Calculated properties

regular C-C bond with added S in interface model 4 of SiO2 on the polar faces of 4H-SiC, depth 1.1 Å in the 4H-SiC, SiO2 on Si-face (0001), interface 1 | HSE (remark: one site in one model; one charge is only metastable; the defect moves or rebonds away from this site; this method missed its lab check) | thermodynamic transition level ε(0/-1) relative to the 4H-SiC valence band maximum 4.29 eV | thermodynamic transition level ε(0/-2) relative to the 4H-SiC valence band maximum 3.92 eV